bimolecular gas-phase exchange SiH2Br2 + AlH3 → SiH3Br + AlH2Br | PBE0-D3(BJ)//ωB97X-D3(BJ) (remark: not checked against measurements) | ΔH‡(298 K) relative to separated reactants on the singlet surface: -14.8 kJ/mol
Ir(acac)(CO) on Ir(100), acac: acetylacetonate | rev-vdW-DF2 (remark: this method missed its lab check) | formation energy w.r.t. Ir(s) + CH4(g) + H2O(g) + H2(g): 5.03 eV
fluorine substituting for oxygen in amorphous Ga2O3, mean of the values at the individual sites | HSE06 (relaxed in HSE06) + transition-state theory with r2SCAN prefactors (remark: a learned potential made the glass; not checked against measurements; a lower hop is often missed; one hop doesn't show how mobile it is) | log10 of the lowest-barrier hop rate per second, charge +1, F moving to another site, at 100 °C: -6.1 | log10 of the lowest-barrier hop rate per second, charge +1, F moving to another site, at 250 °C: -0.8 | log10 of the lowest-barrier hop rate per second, charge +1, F moving to another site, at 400 °C: 2.2
V_C near the interface of SiO2 on the polar faces of 4H-SiC, model 3, 1.2 Å from the SiO2/4H-SiC(0001) interface (Si face, interface 1), on the SiC side, site bonded to 4 Si | HISS (remark: one site in one model; not converged with the cell's size; the same calculation in HSE06 missed its lab check) | trap energy ET − EV for the -1/-2 transition, with EV of 4H-SiC: 3.29 eV